| formula | symmetry | functional | average volume per atom [Å³/atom] |
|---|---|---|---|
| HfRbCsCl2I4 | No. 8 | r2SCAN+D3(BJ) | 38 |
| Ti4Si3C | No. 221 | PET-MAD-S 1.6 (machine-learned potential) | 15 |